Simulation summary

At the PBEsol on HSE06 geometries level, the Ca–N complex (Ca$_{\mathrm{Ga}}$–N$_{\mathrm{O}}$) in β-Ga$_2$O$_3$ (charge +3, spin 1/2, on the O site with 3 Ga at a mean 1.91 Å and the Ga site with 6 O at a mean 2.00 Å, about C1 symmetry) shows a spin population summed over all Ca atoms of 0.00 electrons, a spin population summed over all Ga atoms of 0.05 electrons, a spin population summed over all N atoms of 0.57 electrons and a spin population summed over all O atoms of 0.38 electrons.
According to harmonic transition-state theory on rev-vdW-DF2, the surface reaction RuCl(ads) + H(ads) → Ru(ads) + HCl(ads) on RuAl(110), Al/Ru-terminated (remark: this method missed its lab check on barriers; the path's real top is probably higher; probably too high; only an estimate, as no saddle converged) has a lg(k$_f$/s⁻¹) at 200 °C, site-normalised, unit coverages of -11.0, a lg(k$_f$/s⁻¹) at 300 °C, site-normalised, unit coverages of -6.5, a lg(k$_f$/s⁻¹) at 400 °C, site-normalised, unit coverages of -3.3 and a base-10 logarithm of the per-site reverse rate constant in s⁻¹ at 300 °C and unit coverages of 9.8.
At the HSE06 level, Co at the Al position in w-AlN (charge -2, spin 1, about C1 symmetry, nucleus: Co with 4 N at 2.06 to 2.14 Å, part of the defect and with the most spin) (remark: transition-metal guests' couplings missed their lab check; the orbital term is left out, and may be large) shows a smallest-magnitude principal value of the ⁵⁹Co hyperfine tensor of -107 MHz, an intermediate-magnitude principal value of the ⁵⁹Co hyperfine tensor of -129 MHz, a cobalt-59 hyperfine interaction tensor eigenvalue of greatest magnitude of -158 MHz and a core contribution to the ⁵⁹Co Fermi-contact hyperfine constant of -239 MHz.
At the RPBE//rev-vdW-DF2 level, CH3 adsorbed on Ru/Si-terminated CsCl-type RuSi(110) precovered with 14.4 Si per nm² (0.97 nm² cell) (remark: the same calculation in rev-vdW-DF2 missed its lab check on clean surfaces; the surface itself rearranges; the layer rearranges into a higher form than its reference, and a lower one may exist) shows a surface binding energy of the adsorbate, E$_b$ (negative if bound) of -2.20 eV and a ΔE$_{ads}$ relative to the clean surface (positive = weaker adsorption) of -0.86 eV.
According to HSE06-D3(BJ)//r2SCAN+rVV10, the reaction O-AlMe(OH)* + H2O → O-Al(OH)2* + CH4 (co-reactant's ligand exchange; following O-H* + AlMe3 → O-AlMe2* + CH4 and then O-AlMe2* + H2O → O-AlMe(OH)* + CH4; the grafted Al is bonded to one O and one OH of the surface) on α-cristobalite SiO$_2$(101) surface with 4.9 single silanol groups/nm² (1.63 nm² cell) (remark: r2SCAN+rVV10 missed its lab check on barriers) has an activation energy E$_a$ measured from the adsorbed state of 1.40 eV, a transition-state energy relative to the separated reactants of 0.32 eV and a reverse barrier from the adsorbed products of 1.77 eV.
According to RPBE, Sc$_3$OsC$_4$ (Immm, orthorhombic) (remark: not checked against measurements; the lattice has imaginary phonons at 295 K in one or more functionals) has a Sharvin conductance per unit area through the (001) plane of 0.185 ×10¹⁵ S/m², a Sharvin conductance per unit area through the (100) plane of 0.300 ×10¹⁵ S/m², a Sharvin conductance per unit area through the (010) plane of 0.655 ×10¹⁵ S/m², a Sharvin conductance per unit area through the (110) plane of 0.468 ×10¹⁵ S/m², a Sharvin conductance per unit area through the (101) plane of 0.298 ×10¹⁵ S/m² and a Sharvin conductance per unit area through the (011) plane of 0.621 ×10¹⁵ S/m².
At the r2SCAN+rVV10 level, single Zr atom on freestanding monolayer 1H-MoSe$_2$ with one Mo and three adjacent Se atoms removed from the upper face (at the transition state for passing through) shows a signed height from the midplane of the layer, positive above of -1.67 angstrom, a Bader charge of Zr of 1.51 e, a Zr magnetic moment (Hirshfeld) of 0.02 Bohr magnetons, a M$_{tot}$ of 0.0 Bohr magnetons, a closest Zr–Se distance of 2.57 angstrom and a closest Zr–Mo distance of 2.75 angstrom.
At the HISS level, the S–H complex (S$_{\mathrm{C}}$–H$_{\mathrm{i}}$) in 4H-SiC (P6$_3$mc, hexagonal) (on the quasi-cubic site of C, net spin 0 μB at charge +3 and 1 μB at charge +2) (remark: a lower electronic state was found; it has rearranged away from the named sites; one charge is never the lowest (negative U); the pair isn't bound at some charges; one vibration describes it poorly; such barriers missed their lab check, and real ones can be far lower) shows a classical h⁺ capture barrier (CCD curve crossing, q$_{initial}$ = +2) of 0.19 eV.
At the ωB97M-V//r2SCAN+rVV10 level, the etch step *GaF + HCl(g) → *GaF-Cl + H (on 1 N), where Cl is shared with Ga (HCl splitting its H-Cl bond) on F-covered GaN(0001) having three F atoms for each four uppermost Ga (at a site where one Ga atom starts bonded to F at 1.77, N at 1.95, N at 1.97, N at 1.97 Å, 1.05 nm² cell) (remark: not checked against measurements; the polar slab has an unscreened field) shows an initial-state adsorption energy E$_{ads}$ (negative values indicate binding) of -0.17 eV.
According to PBEsol, silicon interfacial diffusion at the coincidence-lattice interface of Ru(0001) against N-terminated TiN(111) (matched at 16:13 surface cells, rotated by 13.9°, TiN strained by 0.3% and 0.3%) (remark: the same calculation in r2SCAN missed its lab check; an idealized interface) has a migration energy of the substitutional silicon–ruthenium vacancy complex along [2$\bar{1}$$\bar{1}$0] of 2.45 eV and a migration energy of the substitutional silicon–ruthenium vacancy complex along [01$\bar{1}$0] of 2.45 eV.
At the HSE06 on r2SCAN geometries level, an In atom (bonded to 5 O; to 6 O without the defect; 2.32 Å from the defect) at an O vacancy (charge +2; the missing O was bonded to 1 In and 3 Zn; nearest metals Zn at 1.9 Å, Zn at 2.3 Å, In at 2.3 Å, Zn at 2.6 Å and Zn at 2.9 Å) in amorphous InZnO_x (In/Zn = 1/2) (remark: such values missed their lab check, which had only other elements; a learned potential made the glass) shows a ¹¹⁵In nuclear quadrupole coupling constant (C_Q) of -156 MHz.
According to PBEsol on HSE06 geometries, the Si–Ta complex (Si$_{\mathrm{Zr}}$–Ta$_{\mathrm{Zr}}$) in baddeleyite (ZrO$_2$) (charge 0, spin 1/2, about C1 symmetry, nucleus: Ta with 7 O at 1.95 to 2.27 Å, part of the defect, 3.74 Å from the atom with the most spin) (remark: transition-metal guests' couplings missed their lab check; this charge is never the stable one; the isotropic part lacks core polarization) has an axial component b of the ¹⁸¹Ta hyperfine tensor (A∥ = A$_{iso}$ + 2b) of -1.61 MHz.
According to HSE06, Cu on Zr's site in HfZrO4 (Cmmm) (remark: this method missed its lab check) has a lowest stable charge state of -3 e.
According to harmonic transition-state theory on optB88-vdW//rev-vdW-DF2, the elementary step CCHCHCHCCHCHC* + * → CHCHCCHCHC* + CHC* on Pt(111) (remark: the same calculation in rev-vdW-DF2 missed its lab check on barriers) has a 200 °C forward rate constant, log10(k/s⁻¹) of 1.4, a 300 °C forward rate constant, log10(k/s⁻¹) of 3.6, a 400 °C forward rate constant, log10(k/s⁻¹) of 5.1 and a base-10 logarithm of the per-site reverse rate constant in s⁻¹ at 300 °C and unit coverages of 7.7.
According to HSE06, W at the La position in rhombohedral LaAlO$_3$ has a highest stable charge state of 3 e.
At the binary-encounter-Bethe (BEB) theory on G0W0 levels//ωB97X-D3(BJ) level, gaseous S(OEt)2 (name: diethoxosulfur) (remark: not checked against measurements) shows an electron-impact ionization rate constant (Maxwellian EEDF, T$_e$ = 2 eV) of 4.6e-16 m³/s, an electron-impact ionization rate constant (Maxwellian EEDF, T$_e$ = 3 eV) of 3.5e-15 m³/s, an electron-impact ionization rate constant (Maxwellian EEDF, T$_e$ = 5 eV) of 2.3e-14 m³/s and an electron-impact ionization rate constant (Maxwellian EEDF, T$_e$ = 10 eV) of 1.2e-13 m³/s.
At the r2SCAN+rVV10//rev-vdW-DF2 level, OH adsorbed on the Ir(111) surface precovered with 2.9 × 10^14 PF$_3$/cm² (1.03 nm² cell) (remark: the same calculation in rev-vdW-DF2 missed its lab check on clean surfaces) shows an E$_f$ (vs. H$_2$O(g), H$_2$(g)) of 0.07 eV and a ΔE$_{ads}$ relative to the clean surface (positive = weaker adsorption) of -0.03 eV.
At the ωB97M-V/SMD//B3LYP-D4 level, the second transition state in the aqueous cleavage of the Si-N bond of Si(OH)-NH at a corner of the cage Si4(NH)6, whose other corners bear H (a cluster model of silicon nitride) by F⁻ (3 further explicit waters, etchant at 1 mol/L, associative path; at this point: Si-N breaks and 2 H transfers) shows a Si–N(leaving group) Wiberg bond index of 0.46, an IAO charge on the central Si atom of 1.77 e and a leaving N atom charge (IAO) of -1.07 e.
According to HSE06, Al at the Hf position in polar orthorhombic HfO$_2$ (Pca2$_1$, orthorhombic) (net spin 1 μB at charge 0 and 0 μB at charge -1) (remark: the same atoms are lower as another defect; such barriers missed their lab check, and real ones can be far lower) has a height of the crossing point above the initial-state minimum in the configuration coordinate diagram, electron capture at q = 0 of 2.33 eV.
At the PBEsol ΔSCF on r2SCAN+rVV10 geometries level, a surface Al atom (bonded to 5 O, and to Cl of the adsorbate; level with the adsorbate-free surface's top heavy atom) beside reacted SiMe3Cl (split into C3H9Si (on O) and Cl (on Al)) on bare α-Al2O3(1-102) (coverage 0.82 per nm²) (remark: its lab check passed, but had no case like this; other products may be lower) shows an Al 2p3/2 chemical shift referenced to the substrate's own Al 2p3/2 line of -0.06 eV.
At the PBEsol on r2SCAN geometries level, the recoil ejection of C from the surface of free sheet of graphene (kick along the outward normal to the C atom, which has 3 C-C bonds to the surface and is outermost, 3.91 nm² cell at 0 K) (remark: the same calculation in r2SCAN missed its lab check on differences between elements' cohesive energies; may be of another electronic state than r2SCAN's) shows an E$_{removal}$ (neutral C to infinite separation, unrelaxed) of 16.23 eV.
At the r2SCAN+rVV10//rev-vdW-DF2 level, Si$_3$H$_8$* → SiH$_3$SiHSiH$_3$* + H* on I-precovered, Si-terminated TaSi$_2$(10$\bar{1}$2) (6.5 I/nm²) (1.53 nm² cell) (remark: not checked against measurements; the surface itself rearranges; an adsorbed state may be short-lived; it may split as it lands; the layer rearranges into a higher form than its reference, and a lower one may exist; an adsorbate has partly split; the search may have missed a lower arrangement of the layer) shows a reaction energy at infinite separation of the adsorbed species of 0.89 eV.
According to r2SCAN+rVV10, Zr(NMe2)4 adsorbed on bare GaAs(110) (coverage 0.74 per nm², intact) has an energy cost of deforming the surface to its adsorbed geometry of 0.84 eV, a distortion energy of the adsorbate, E$_{dist}$,ads of 1.26 eV, an interaction energy of the deformed adsorbate and surface of -4.28 eV and a nonlocal correlation contribution to the adsorption energy (dispersion) of -0.88 eV.
At the r2SCAN level, defect complex of N_O and H near the interface of amorphous HfO$_2$ on amorphous In$_3$GaZn$_2$O$_8$ (2.6 Å into the amorphous In3GaZn2O8 from interface 1) (remark: one site in one model; not checked against measurements) shows a detachment energy of hydrogen as a free atom, with the charge state staying at 0 of 4.45 eV and a binding energy of H relative to a free H atom (positive if bound), Fermi level at the CBM of amorphous In$_3$GaZn$_2$O$_8$ of 3.82 eV.
According to ωB97M-V//ωB97X-D3(BJ), the gas-phase dissociative ionization e⁻ + NbCl5(PMe3) → NbCl5⁺ + PMe3 + 2 e⁻ (remark: not checked against measurements) has a 0 K thermochemical threshold energy of 11.52 eV.
At the RPBE//r2SCAN+rVV10 level, the reaction Zr* + 4 F* + CH3COOH(g) → ZrF3(CH3COO)(g) + HF(g) at the added Zr atom (originally bonded to 6 F) on β-ZrF$_4$(100) with one added ZrF$_4$ unit (1.54 nm² cell) (remark: r2SCAN+rVV10 missed its lab check on which materials etch) shows an overall ΔE per removed atom of 0.13 eV.
According to r2SCAN, an O atom (bonded to 2 Ga and 1 Zn; 3.44 Å from the defect) at interstitial H (charge -1; as H on metal; nearest metals Ga at 1.6 Å, Ga at 2.7 Å, Zn at 2.8 Å, Zn at 3.0 Å and Ga at 3.0 Å) in amorphous Ga-Zn oxide (Ga:Zn = 2:1) (remark: not checked against measurements; a learned potential made the glass; usually not the lowest form at this charge; includes a lasting rearrangement of the glass; without the cell's charged background, about 0.2 eV higher per unit of positive charge; with the core hole its sign may differ) has an O 1s binding energy shift without final-state effects, relative to the O average in the defect-free film of 0.16 eV and an initial-state chemical shift of the O 1s XPS binding energy from the same atom's defect-free value of 0.05 eV.
According to RPBE//rev-vdW-DF2, the reaction Rh(CH2CHCHCH2)(Cp)* → Rh(cyclo[CCHCHCHCH])(CH2CHCHCH2)* + H* on Rh(111) precovered with 1.9 (Cp) per nm² (1.57 nm² cell) has a transition-state energy referenced to the vapor-phase reactant of 2.04 eV and a change in transition-state energy from the clean surface, with both energies relative to the gas of 1.92 eV.
According to r2SCAN+rVV10 + transition-state theory with a kT/h prefactor, a near-interface Si dangling-bond defect (two Ge neighbors, one Si neighbor) in HfO$_2$/SiO$_2$/strained Si$_{0.75}$Ge$_{0.25}$(001) (lattice-matched in plane to Si) (0.6 Å into the Si0.75Ge0.25 from interface 4, the lower (001) face of Si0.75Ge0.25 against SiO2, total charge 0, reaction: Si-H + H2O → Si-OH + H2) (remark: one path at one site in one model; not checked against measurements) has a log₁₀ of the forward reaction rate (s⁻¹) including zero-point energy at 125 °C of -4.8, a log₁₀ of the forward reaction rate (s⁻¹) including zero-point energy at 400 °C of 2.7, a common logarithm of the zero-point-corrected back-reaction rate in s⁻¹ at 125 °C of -8.8 and a common logarithm of the zero-point-corrected back-reaction rate in s⁻¹ at 400 °C of 0.3.
According to transition-state theory on PBEsol with r2SCAN+rVV10's prefactor, a single Fe adatom at a triangular-microfacet step edge (B step) on the (111) face of Cu (remark: the same calculation in r2SCAN+rVV10 missed its lab check on barriers; the prefactor is assumed, and may be tenfold off) has a Γ$_{ex}$ per path for step descent at 25 °C of 6.1e+10 s⁻¹.
At the rev-vdW-DF2 level, the F adatom on the mixed Al/Ni-terminated NiAl(110) surface (the most weakly bound atom of an adsorbed layer of 5.7 F atoms/nm² (4 per cell), with the others left on the surface, most stable site) shows a Δr$_{max}$ of the host atoms (due to all F in the cell) of 0.32 angstrom and a total strain energy of the substrate in the simulation cell, arising from all its F atoms of 1.00 eV.
At the G0W0@ωB97X-D3(BJ)//ωB97X-D3(BJ) level, gaseous MnOF2 (name: difluorooxomanganese) (remark: not checked against measurements) shows an ionization energy of occupied level 13, counted from the highest, degenerate levels grouped of 17.3 eV, an ionization energy of occupied level 14, counted from the highest, degenerate levels grouped of 30.2 eV and an ionization energy of occupied level 15, counted from the highest, degenerate levels grouped of 36.4 eV.